First-principles data

We ran r²SCAN+rVV10 on IrCo₃Ni (#8) and found that its atomic volume is 12 Å^3/atom. When FePb (P6/mmm) is calculated with PET-OMat-S (machine-learned potential), the atomic volume is 20 Å^3/atom. We ran r²SCAN on CrIr2 (Cmcm) and found that its atomic volume is 13 Å^3/atom. We ran PET-OMAD-S (machine-learned potential) on RbCdIrCl₆ (#5) and found that its atomic volume is 29 Å^3/atom. We ran r²SCAN+rVV10 on La₅CoAu₂ (#55) and found that its atomic volume is 28 Å^3/atom. When Rb2TeBr4I2 (I4/m) is calculated with r²SCAN, the atomic volume is 39 Å^3/atom. When Sn₂PbCd₂S₅ (#12) is calculated with r²SCAN, the atomic volume is 23 Å^3/atom. We ran r²SCAN on A15 Mo3Sn (Pm-3n) and found that its atomic volume is 17 Å^3/atom. When NaBi₂NbO₆ (#14) is calculated with r²SCAN+D3(BJ)-ATM, the atomic volume is 14 Å^3/atom. When Sr4TeSeH4 (P2/m) is calculated with GGA-PBEsol (remark: doubtful: it relaxed to a cell whose proportions differ from the given one's by over 8%), the atomic volume is 21 Å^3/atom. When Ti₂CoAl (#160) is calculated with EAM (force field) (remark: doubtful: it relaxed to a cell whose proportions differ from the given one's by over 8%), the atomic volume is 16 Å^3/atom. When Co₂Pt₃NiAu₂ (#2) is calculated with EAM (force field) (remark: doubtful: it relaxed to a cell whose proportions differ from the given one's by over 8%), the atomic volume is 14 Å^3/atom.